Calculated properties

bare (101)-oriented anatase TiO₂ substrate, ordered monolayer of the carboxylic acid C5H10O2 (R-COOH → RCOO* + H*, R = butyl, H* on a surface anion), coverage 5.17 molecules nm⁻², 2 per surface cell / rev-vdW-DF2 (remark: this kind of calculation missed its lab check; such tilts were far too large; protons moved, so the layer isn't quite the equation's product) / average angle between the molecular tails and the surface normal: 17 deg
(0001) face of bare ruthenium, ordered monolayer of the alcohol C18H38O (R-OH → RO* + ½ H2, R = octadecyl), coverage 4.54 molecules nm⁻², 2 per surface cell / rev-vdW-DF2 (remark: this kind of calculation missed its lab check; such tilts were far too large) / average angle between the molecular tails and the surface normal: 39 deg
OH-terminated α-cristobalite SiO₂(101) (single silanols, 4.9 nm⁻²), ordered monolayer of the silanetriol C12H28O3Si (O-H* + R-Si(OH)3 → O-Si(OH)2R* + H2O, R = dodecyl), coverage 4.9 molecules nm⁻², 2 per surface cell / rev-vdW-DF2 (remark: this kind of calculation missed its lab check; such tilts were far too large; the silanes aren't cross-linked) / average angle between the molecular tails and the surface normal: 30.5 deg
(111) face of bare copper, ordered monolayer of the phosphonic acid C12H27O3P (R-PO(OH)2 → RPO3H* + ½ H2, R = dodecyl), coverage 5.21 molecules nm⁻², 2 per surface cell / rev-vdW-DF2 (remark: this kind of calculation missed its lab check; such tilts were far too large) / average angle between the molecular tails and the surface normal: 29.5 deg
(110) face of bare molybdenum, ordered monolayer of the carboxylic acid C13H10O2 (R-COOH → RCOO* + ½ H2, R = biphenyl-4-yl), coverage 4.77 molecules nm⁻², 2 per surface cell / rev-vdW-DF2 (remark: this kind of calculation missed its lab check; such tilts were far too large) / average angle between the molecular tails and the surface normal: 8.5 deg
pristine Cu₂O(111), ordered monolayer of the thiol C11H24OS (R-SH → RS* + H*, R = 11-hydroxyundecyl, H* on a surface anion), coverage 4.84 molecules nm⁻², 3 per surface cell / rev-vdW-DF2 (remark: this kind of calculation missed its lab check; such tilts were far too large; a non-stoichiometric surface may be more stable; the molecules pull a cation off the surface, and may etch it) / average angle between the molecular tails and the surface normal: 31.3 deg
bare TiN(100), ordered monolayer of the carboxylic acid C13H26O2 (R-COOH → RCOO* + ½ H2, R = dodecyl), 3.2 molecules per nm², 2 per cell / rev-vdW-DF2 (remark: this kind of calculation missed its lab check; such tilts were far too large) / average angle between the molecular tails and the surface normal: 56 deg
clean monoclinic WO₃(001), ordered monolayer of the thiol C11H24OS (R-SH → RS* + H*, R = 11-hydroxyundecyl, H* on a surface anion), coverage 3.69 molecules nm⁻², 2 per surface cell / rev-vdW-DF2 (remark: this kind of calculation missed its lab check; such tilts were far too large; protons moved, so the layer isn't quite the equation's product) / average angle between the molecular tails and the surface normal: 49 deg
(110) face of bare tungsten, ordered monolayer of the thiol C7H8S (R-SH → RS* + ½ H2, R = benzyl), coverage 4.04 molecules nm⁻², 2 per surface cell / rev-vdW-DF2 (remark: this kind of calculation missed its lab check; such tilts were far too large) / average angle between the molecular tails and the surface normal: 44 deg
Si(111), with one H on each top Si atom, ordered monolayer of the alkene C20H40 (Si-H* + R-CH=CH2 → Si-CH2CH2R*, R = octadecyl), 5.21 molecules per nm², 2 per cell / rev-vdW-DF2 (remark: this kind of calculation missed its lab check; such tilts were far too large) / average angle between the molecular tails and the surface normal: 39.5 deg